| Compound | Symmetry | Functional | Result |
|---|---|---|---|
| La<sub>4</sub>SiAsS<sub>2</sub> | P2/m | r²SCAN+rVV10 | nearest-neighbour La–Si distance 3.01 Å; nearest-neighbour La–S distance 3.02 Å; nearest-neighbour La–As distance 3.03 Å |
| intermetallic NiZn<sub>4</sub> | I4/m | r²SCAN | distance between nearest zinc atoms 2.58 Å; nearest-neighbour Ni–Zn distance 2.60 Å |
| intermetallic Sr<sub>2</sub>PtCu | P2<sub>1</sub>/m | r²SCAN | nearest-neighbour Pt–Cu distance 2.58 Å; nearest-neighbour Sr–Cu distance 3.09 Å |
| lithium praseodymium promethium selenide (Li<sub>3</sub>PrPm<sub>2</sub>Se<sub>6</sub>) | C2/m | r²SCAN | nearest-neighbour Li–Se distance 2.86 Å; nearest-neighbour Pm–Se distance 2.94 Å; nearest-neighbour Pr–Se distance 2.97 Å |